Simulation summary

We ran HSE06 on r2SCAN geometries on a Zn atom (bonded to 4 O at 1.96 to 2.04 Å) (the higher in coupling of 2 such) in amorphous InZnO_x (In/Zn = 1/3) (defect-free, quenched sample 6) (remark: such values missed their lab check; a learned potential made the glass) and found that its quadrupole coupling C_Q of ⁶⁷Zn is 11.7 MHz.
When a Zn atom (bonded to 5 O at 1.87 to 2.41 Å) in amorphous 1:3:6 indium-gallium-zinc oxide (defect-free, quenched sample 8) is calculated with r2SCAN meta-GGA (remark: such values missed their lab check; a learned potential made the glass), the quadrupole coupling C_Q of ⁶⁷Zn is -30.6 MHz and the field-gradient asymmetry η is 0.50.